Simulation summary

## K2BiRuO6 (space group Fm-3m)
r²SCAN results
near-Fermi-level density of states (DOS, window half-width ≈ 0.2 eV): 0.515 states/eV per atom
electron spin polarization in an energy window around EF: 86.61 %
Voigt–Reuss–Hill shear modulus: 52.96 GPa
aggregate Young's modulus Y (VRH): 120.7 GPa
elastic modulus C11: 189.6 GPa
elastic modulus C12: -11.12 GPa

## YPd₂In₃ (space group P6/mmm, No. 191)
r²SCAN results
near-Fermi-level density of states (DOS, window half-width ≈ 0.2 eV): 0.395 states/eV per atom